Ca3AlAs3 in Pnma
functional: the study of doping limits (r2SCAN, against HSE06's band edges)
n-type doping limit (E_CBM − E_F): -0.21 eV
p-type Fermi-level pinning energy above the valence-band maximum: -0.14 eV

RhAuSn2 in P-3m1
functional: r2SCAN+rVV10
calculated density: 10.92 g/cm3
formation energy ΔE_cp relative to the most competing phases: -19 meV per atom
energy of cohesion: 4.44 eV/atom
density of states at the Fermi energy: 0.39 per eV per atom

SmGeO(01-15) surface in R-3m
functional: r2SCAN
surface formation energy: 1.0 J m⁻²

Sm2GaGe in P21/m
functional: r2SCAN
volume: 25 Å3/atom

Cs2Ag2TiS4(001) surface in P42/mcm
functional: r2SCAN
surface formation energy: 0.2 J m⁻²

scheelite-type barium molybdate in I41/a
functional: HSEsol
net spin moment: 0.0 μ_B/atom

Ta4AlC3 in P63/mmc, (10-10) surface
functional: r2SCAN
DFT-r2SCAN adsorption energy of atomic fluorine: -1.993 eV

HgCdTeSe(11-20) surface in R3m
functional: r2SCAN+rVV10
ionization energy: 5.3 eV

CuZn2GaTe4 in I-42m, (110) surface
functional: r2SCAN
surface formation energy: 0.3 J m⁻²

Mg2In2Te5 in P-3m1
functional: r2SCAN
ΔH_f: -0.7 eV/atom

Sc6O in P-31m
functional: r2SCAN
net spin moment: 0.0 μ_B/atom

Sr2Pt8As in Amm2, interstitial H
functional: r2SCAN
difference in total cell magnetic moment (with minus without one interstitial H atom): 0.00 Bohr magnetons

CsSmSiS4 in P212121
functional: G0W0 with the Bethe-Salpeter equation (from r2SCAN)
remark: 4f levels left out
computed optical energy gap from BSE on top of G0W0: 4.09 eV
G0W0-BSE energy of the first direct exciton: 4.12 eV
computed exciton binding energy included in the optical gap: 0.67 eV

HfNiSi(013) surface in Pnma, without spin polarization
functional: r2SCAN
surface formation energy: 2.3 J m⁻²

Mg4Mo2O9 in P-3c1, without spin polarization
functional: HSE06
computed electronic band gap: 1.5 eV

BiSb3Se6 in P21/m
functional: r2SCAN+rVV10
calculated density: 6.13 g/cm3
formation energy ΔE_cp relative to the most competing phases: 23 meV per atom
energy of cohesion: 3.02 eV/atom

Pb4Bi2S7 in R-3m, neutral S vacancy
functional: r2SCAN+rVV10
vacancy-induced change in total magnetic moment: 0.00 Bohr magnetons

Mn4FeGa in C2/m, (201) surface
functional: r2SCAN
surface formation energy: 1.8 J m⁻²

KSrP in Pnma
functional: r2SCAN
ΔH_f: -0.9 eV/atom

Sc3AsTe3 in P21/m
functional: r2SCAN+rVV10
ΔH_f: -1.4 eV/atom

Sr2Pd3P3 in Immm
functional: r2SCAN
shear modulus μ: 49 GPa
Young's modulus: 125 GPa

CsCl-type IrAl(221) surface
functional: r2SCAN+rVV10
surface formation energy: 2.7 J m⁻²

YCrGeO5 in Pbam
functional: HSE06
computed smallest direct gap: 4.87 eV
calculated density: 5.55 g/cm3
formation energy ΔE_cp relative to the most competing phases: -4 meV per atom

Na3Ir4Ge4(411) surface in I-43m
functional: r2SCAN
surface formation energy: 1.2 J m⁻²

HfSe in P-6m2
functional: r2SCAN+rVV10
shear modulus μ: 86 GPa
Young's modulus: 214 GPa

Zr3Al2 in P42/mnm, (101) surface, slab: large
functional: RPBE
RPBE E_ad(OH): -2.159 eV

hafnium dioxide in Pca21, O self-interstitial (O_i)
functional: r2SCAN
E_bind (single O interstitial): -1.57 eV
relaxation volume Ω_rel of an interstitial oxygen atom: 6.3 Å³
difference in total cell magnetic moment (with minus without one interstitial O atom): 0.00 Bohr magnetons

CuHg2AlS4 in I-4
functional: r2SCAN+rVV10
volume: 22 Å3/atom

Ta4NiB(332) surface in P4/nbm, without spin polarization
functional: r2SCAN
electron work function: 4.4 eV

Pd6B(110) surface in C2/c
functional: r2SCAN
surface formation energy: 1.7 J m⁻²

full-Heusler ScAu2Al
functional: r2SCAN
ΔH_f: -0.7 eV/atom

La2Co3(010) surface in Cmce
functional: r2SCAN
adsorption energy of intact H2O (r²SCAN): -0.73 eV